Formula; Symmetry; Case; Functional; Remark; Result
Al2 Au4 Mn1; I4/mmm, #139; neutral Mn self-interstitial (Mn_i), 28-atom cell; N12; -; "density of electronic states g(E) within roughly 0.4 eV on either side of the Fermi level 0.503 states/eV per atom; spin polarization near the Fermi level -7.80 %; cell spin magnetic moment 3.762 Bohr magnetons; largest local spin magnetic moment μ_spin 3.697 Bohr magnetons"
ordered MgSe0.25Te0.75; R3m, #160; (11-20)-oriented surface, 11.2 Å film; PET-MAD-S 1.6 (machine-learned potential); -; surface formation energy 0.38 J/m^2
Mo1 Nb1 W2; Fm-3m, #225; (110)-oriented surface, 4.5 Å film; MACE-MPA-0 (machine-learned potential); -; surface formation energy 2.78 J/m^2
Bi3 C2 Sb1 Y8; Amm2, #38; -; DFT (r2SCAN); -; average distance from Bi to its 9 nearest neighbors 3.358 Å
In1 Rh4 Se8; F-43m, #216; -; DFT (PBEsol); -; "density of electronic states g(E) within roughly 0.4 eV on either side of the Fermi level 0.540 states/eV per atom; shear modulus (VRH average) 11.35 GPa; VRH Young's modulus 32.06 GPa; stiffness matrix element C11 73.31 GPa; stiffness matrix element C12 54.91 GPa; stiffness matrix element C44 13.05 GPa"
Hf1 S6 V1 Zr1; R3, #146; -; HISS; -; largest local spin magnetic moment μ_spin 1.064 Bohr magnetons
TbPtP; P-6m2; (11-20) surface, 4.1 Å film; PBEsol+SOC; -; work function 3.99 eV
Br1 Cl3 Ge1 Rb2; Fmm2, #42; -; DFT (r2SCAN); -; mean atomic volume 32.7 Å³ per atom
Hg1 Se2 Tl2; Pbam, #55; -; DFT (PBEsol); -; effective mass of electrons 0.28 mₑ
Cd7 Se5 Te2; R3m, #160; neutral Cd-on-Te antisite (Cd_Te) (site 2 of 2), 42-atom cell, from the pure elements; DFT (r2SCAN); -; E_f 2.85 eV
Ta3Al2C; P4132; B substituting for C, 1 in 4; DFT-LDA; -; substitution energy E_sub 0.61 eV
Au2 In2 La1; I4/mmm, #139; -; MACE-MPA-0 (machine-learned potential); -; formation energy per atom -0.61 eV per atom
Ag3 Bi1 Ca4; R-3m, #166; -; PET-OMat-S (machine-learned potential); -; formation energy per atom -0.47 eV per atom
SrZrO3; Pnma; P substituting for O (site 2 of 2), 8.33% P; optB88-vdW; -; "cell spin magnetic moment 0.981 Bohr magnetons; largest local spin magnetic moment μ_spin 0.662 Bohr magnetons"
Ca1 P2 Sr1 Zn1; Cmc21, #36; -; MACE-MPA-0+D3(BJ) (machine-learned potential); -; lowest zone-centre optic mode frequency (negative when imaginary) 86.87 1/cm
face-centered cubic Ni; -; Hf substitutional (Hf_Ni), 1 in 27; OFR2; -; "density of electronic states g(E) within roughly 0.4 eV on either side of the Fermi level 1.342 states/eV per atom; spin polarization near the Fermi level -61.66 %; largest local spin magnetic moment μ_spin 0.646 Bohr magnetons"
F6 Ga1 Y1; Fm-3m, #225; -; hybrid DFT (HSE06); -; calculated E_g (direct) 8.996 eV
Ba2 Cd1; I4/mmm, #139; (110)-oriented surface, 17.8 Å film; PBEsol+SOC; -; density of electronic states g(E) within roughly 0.2 eV on either side of the Fermi level 1.111 states/eV per atom
Pb2CdSnSe4; R3m; -; SG4; doubtful: the gap is so narrow that the bands may be inverted; harmonic mean of the directional hole effective masses 0.209 mₑ
Mo1 Pt3; P4/mmm, #123; -; DFT-LDA; -; density of electronic states g(E) within roughly 0.4 eV on either side of the Fermi level 0.830 states/eV per atom
ordered NbSe1.75S0.25; P3m1, #156; -; DFT-LDA; -; density of electronic states g(E) within roughly 0.4 eV on either side of the Fermi level 0.556 states/eV per atom
Al2 As6 Ga1 In3; Pm, #6; Ge substituting for Al (Ge_Al) (site 2 of 2), 1 in 4; DFT (r2SCAN); -; "a-axis lattice constant 7.235 Å; unit-cell parameter b 4.195 Å; unit-cell edge length c 10.20 Å; average nearest-neighbor distance at the 4-coordinate dopant site 2.535 Å; volume change per atom 1.263 %"
B2 La3 Pt9 Zn1; P-3m1, #164; -; DFT (PBEsol); -; density of electronic states g(E) within roughly 0.4 eV on either side of the Fermi level 0.237 states/eV per atom
C2 Ga2 Ta1 Ti3; P3m1, #156; -; AM05; -; density of electronic states g(E) within roughly 0.4 eV on either side of the Fermi level 0.364 states/eV per atom
Ag3 Au1 S2; Ibam, #72; -; DFT (r2SCAN); doubtful: it relaxed to a cell whose proportions differ from the given one's by over 8%; harmonic mean of the directional hole effective masses 0.621 mₑ
Au1 Cl2 Cs4 H1; P2/m, #10; Te substituting for Cl (Te_Cl) (site 1 of 2), 1 in 8; hybrid DFT (HSE06); -; "a-axis lattice constant 8.760 Å; unit-cell parameter b 5.021 Å; unit-cell edge length c 8.585 Å; average nearest-neighbor distance at the 6-coordinate dopant site 3.859 Å; volume change per atom 1.884 %"
C1 Ga1 Nb1 Ti1; P-3m1, #164; neutral Nb-on-Ga antisite (Nb_Ga), 32-atom cell, from the pure elements; DFT (PBEsol); -; E_f 1.94 eV
Al2 Ge2 O7; P21/c, #14; (010)-oriented surface, 9.6 Å film; DFT-LDA; -; conduction band minimum below the vacuum level 5.11 eV
NbNiCuAl; F-43m; (110) surface, 10.6 Å film; DFT (r2SCAN); -; "avg. NN distance r_NN 2.491 Å; slab thickness between the outermost nuclei 9.291 Å; closest atom–atom distance 2.390 Å"
Au1 Pt3 Zn2; P4/mmm, #123; neutral Pt vacancy defect (Vac_Pt) (next to 4 Au, 4 Pt and 4 Zn), 24-atom cell; DFT (r2SCAN); -; "mean outward relaxation of the nearest neighbours around the defect -0.033 Å; max. displacement of host atoms 0.060 Å"
N3 Sc2 Y1; P21/m, #11; (100)-oriented surface, 5.6 Å film; HISS; -; conduction band minimum below the vacuum level 2.57 eV
Ag1 Ca5 Pd4; P4/mmm, #123; (101)-oriented surface, 13.7 Å film; PET-OMat-S (machine-learned potential); -; surface formation energy 0.93 J/m^2